First-principles data

Task: estimate the r2SCAN+rVV10 on r2SCAN geometries result for cleavage fracture on (10-14) planes in hexagonal AlN (No. 186) (wurtzite phase, 0.38 Å gap between the atomic planes at the cut, both surfaces ending in Al) (remark: not checked against measurements; may depend on the slab's thickness).
Answer: unrelaxed work of separation (both surfaces combined) 8.44 J m-2

Q: What does r2SCAN+rVV10 on r2SCAN geometries give for cleavage on the (211) plane of SrF2 (Fm-3m) (fluorite-type structure, cut between atomic planes 1.18 Å apart, with Sr and F outermost on both sides) (remark: not checked against measurements)?
A: The unrelaxed work of separation (both surfaces combined) is 2.63 J m-2 and the ideal cleavage strength (rigid separation, estimated at the opening where the r2SCAN stress peaks) is 12.9 GPa.